Formula & Space group & Case & Functional & Remark & Surface energy σ [J/m²] & experiment \\
\hline
Ni2GeSi & P21/m & (010) surface, 5.1 Å film & DFT (LDA) & doubtful: it includes the strain energy of another functional's geometry & 2.0 & - \\
L12 Pt3Zn & Pm-3m & (111) surface, 8.9 Å film & optB88-vdW & doubtful: it includes the strain energy of another functional's geometry & 1.6 & - \\
Na4SSe(101) surface & No. 123 & film 11.5 angstroms in thickness & SevenNet-l3i5 (machine-learned potential) & - & 0.2 & - \\
MgO(001) surface & - & film 8.5 angstroms in thickness & PET-OMAD-S (machine-learned potential) & - & 1.0 & surface energy 1.2 J/m² (rock-salt, (001) face) \\